{"formula": "Ag at the Σ5 (001) twist grain boundary in fcc Rh", "case": "substituting on the most open Rh site, one solute atom per 0.72 nm²", "xc": "r2SCAN", "remark": "this method missed its lab check", "energy of the segregated solute minus that of the solute on a substitutional site in bulk Rh [eV]": -0.71}